DFT results

BiScO3 in R3m by r²SCAN -> net moment 0.0 μB/atom
Lu2YCu in P4/mmm by PBEsol -> net moment 0.0 μB/atom
Rb2TlPo6 in P4/mmm by r²SCAN+rVV10 -> net moment 0.0 μB/atom
Ag3SbPo4 in I-42m by r²SCAN -> net moment 0.0 μB/atom
parkerite-type Ni3Bi2Se2 by r²SCAN -> net moment 0.0 μB/atom
KGeAs in R3m by r²SCAN+rVV10 -> net moment 0.0 μB/atom
TaNbO4 in Cmmm by r²SCAN+rVV10 -> net moment 0.0 μB/atom
Ni3Si8 in Pm-3m by PBEsol -> net moment 0.0 μB/atom
MoMnRh2 in Pmma by r²SCAN -> net moment 0.0 μB/atom
LaIrGe in I41md by r²SCAN -> net moment 0.0 μB/atom
LuRh3H4 in Pm-3m by r²SCAN -> net moment 0.0 μB/atom
CuZn4Al in P3m1 by r²SCAN -> net moment 0.0 μB/atom